{"formula": "cubic perovskite BaMoO₃", "case": "P = 6 GPa", "xc": "PET-MAD-S 1.6 (machine-learned potential)", "V/N [Å^3/atom]": 13}